Formula & System & Method & Remark & Result \\
\hline
[TiO(OH)$_{4}$]2- + C$_{4}$H$_{6}$O$_{5}$ = [Ti(C$_{4}$H$_{3}$O$_{5}$)(OH)$_{3}$]2- + 2 H$_{2}$O (aqueous) & ligand, in any protonation state: L-malate & ωB97M-V/SMD//B3LYP-D4 with 12 explicit outer waters & not checked against measurements, and ωB97M-V/SMD's mean absolute error on binding constants is 2.5 log units & common logarithm of the reaction equilibrium constant at 25 °C 15.6; standard reaction Gibbs energy at 25 °C -88.8 kJ/mol \\
the aqueous equilibrium [TaO(OH)3(H2O)2] + C7H6O3 ⇌ [Ta(C7H4O3)(OH)3(H2O)] + 2 H2O & ligand, in any protonation state: salicylate & ωB97M-V/C-PCM//B3LYP-D4 with no outer waters & not checked against measurements, and ωB97M-V/SMD's mean absolute error on binding constants is 9.3 log units & common logarithm of the reaction equilibrium constant at 25 °C 9.4 \\
the aqueous equilibrium [MoO2(C2O4)(H2O)2] + C2H2O4 ⇌ [MoO2(C2HO4)2(H2O)] + H2O & ligand, in any protonation state: oxalate & ωB97M-V/C-PCM//B3LYP-D4 with no outer waters & not checked against measurements, and ωB97M-V/SMD's mean absolute error on binding constants is 9.3 log units & common logarithm of the reaction equilibrium constant at 25 °C 0.0 \\
ligand-exchange equilibrium [WO$_{3}$(OH)]⁻ + C$_{4}$H$_{6}$O$_{5}$ ⇌ [WO$_{2}$(C$_{4}$H$_{4}$O$_{5}$)(OH)]⁻ + H$_{2}$O in water & ligand, in any protonation state: L-malate & ωB97M-V/SMD//B3LYP-D4 with no outer waters & not checked against measurements, and ωB97M-V/SMD's mean absolute error on binding constants is 9.3 log units & common logarithm of the reaction equilibrium constant at 25 °C 7.7; standard reaction Gibbs energy at 25 °C -43.9 kJ/mol \\